crystal  space group  case  functional  remark  result
Ni2CoSi6  No. 71  biaxial ε∥ = +1.5%, (001) plane  PBEsol  -  longest distance from Ni to its first shell of neighbours 2.345 Å; strain normal to the (001) plane -1.030 %
Al11GaCrTi3  No. 99  -  PBE  -  formation energy -0.32 eV per atom
Sr2MnSnO6  I4/m  -  PBEsol  -  electron effective mass 0.89 electron masses
Zr2Hf2CN3  No. 160  ε_[0001] = +3%, uniaxial  PBEsol  -  density of states within about 0.2 eV of the Fermi level 0.273 states/eV per atom; energy relative to the unstrained cell 11.82 meV/atom; uniaxial stress, positive in tension 10.99 GPa
Ge2STe  P4/mmm  -  r2SCAN  -  volume 23.3 Å³ per atom
In5BN6  No. 25  -  MACE-MPA-0 (machine-learned potential)  -  volume 14.2 Å³ per atom
YGa2N3  No. 71  -  PBE  without LO-TO splitting  highest zone-center phonon 576 cm⁻¹
Ag3Sb3Bi2  Pm  at 1.5 GPa  revTPSS  -  volume 23.9 Å³ per atom
Mo4ZrRuN6  No. 156  ε_[1-100] = +1%, uniaxial  SevenNet-0 (machine-learned potential)  -  volume 10.6 Å³ per atom
Ga2SeS  -  2D slab, strained +2% along both in-plane axes  PBEsol  doubtful  electron affinity 4.28 eV
Sn8STe7  No. 47  -  optB88-vdW  -  formation energy -0.37 eV per atom
Cd2SeTe  No. 156  -  PBE  -  calculated smallest direct gap 0.169 eV